A neutral Al self-interstitial (Al_i) in triclinic In3Ga3AlSb7 [P1] (28-atom supercell) was studied in r2SCAN, where its largest displacement magnitude among host-lattice atoms equals 0.244 Å.
Within r²SCAN+D3(BJ)-ATM+SOC, C at the N position (C_N) (next to 6 Nb) in hexagonal TiNb2N3 [P-6m2] (1/12 substitution) is found to have an electronic density of states near the Fermi level (within about 0.4 eV) of 0.489 states/eV per atom.
Within r²SCAN+rVV10, a (010) slab of monoclinic PdCu4 [C2/m] (d_slab = 7.3 Å) is found to have an electronic density of states near the Fermi level (within about 0.2 eV) of 0.313 states/eV per atom.
A (10-11) slab of rhombohedral KSnF3 (potassium trifluorostannate(II)) [R-3] (d_slab = 5.3 Å) was studied in LDA, where its EA equals 1.56 eV.
L12 AuCu3 [Pm-3m] was studied in OFR2, where its electronic density of states near the Fermi level (within about 0.4 eV) equals 0.284 states/eV per atom.
A neutral Te monovacancy (V_Te) (next to 2 Cd and 2 Mg) in monoclinic Mg2Cd2HgTe5 [C2] (30-atom supercell) was studied in HSE06, where its theoretical largest spacing between adjacent energy levels near the Fermi level equals 1.972 eV and its theoretical HOMO-LUMO energy gap ΔEHL equals 1.972 eV.
Hf at the Zr position (Hf_Zr) in hexagonal ZrAuIn [P63mc] (1/12 substitution) was studied in r2SCAN, where its ΔE_sub equals 0.38 eV.
Within SevenNet-0 (machine-learned potential), rhombohedral CsSrCaO6I [R3] is found to have a heat of formation of -1.75 eV/atom.
A (11-20) slab of rhombohedral LiSn3BiTe5 [R3m] (d_slab = 8.8 Å) was studied in HSEsol, where its theoretical Eg equals 1.05 eV.
Within HSE06, triclinic Rb2K4Tl2SeCl7 [P1] (well-separated dopants) is found to have a shortest Se–Se distance of 4.947 Å.
Within r2SCAN, the (001) surface of Ta10W [C2/m] (18.5 Å film) is found to have an E_surf of 2.98 J m⁻².
Within r2SCAN, W substituting for Co in V3Co [Pm-3n] (1 in 8) is found to have an a-axis length of 4.646 Å, a mean dopant–neighbour distance over the 12 closest atoms of 2.641 Å and a relative variation of the volume per atom of 1.976 %.
A (001)-cut slab of Mg4Y3Cu2 (around 8 Å in thickness, indices relative to the ordered structure's axes, outermost Y exchanged for Lu) was studied in r2SCAN (remark: doubtful), where its electronic density of states near the Fermi level (within about 0.2 eV) equals 0.626 states/eV per atom.
Within r2SCAN, a (010) slab of orthorhombic RuSbP [Pmn21] (d_slab = 11.1 Å) is found to have an electron work function of 4.44 eV.
Within MACE-MPA-0 (machine-learned potential), a neutral Se monovacancy (V_Se) (site 3 of 4) in orthorhombic ordered W0.25Mo0.75Se2 [Imm2] (pure-element reservoirs, 24-atom supercell) (remark: doubtful: it includes the strain energy of another functional's geometry) is found to have a defect formation energy of 2.40 eV.
Mn at the Ni position (Mn_Ni) in tetragonal Ti2NiAu [P4mm] (1/8 substitution) was studied in r2SCAN, where its electronic density of states near the Fermi level (within about 0.4 eV) equals 0.773 states/eV per atom, its spin polarisation near the Fermi level equals -5.98 %, its net spin magnetisation per cell equals 4.675 μB and its highest spin magnetic moment among all atomic sites equals 3.987 μB.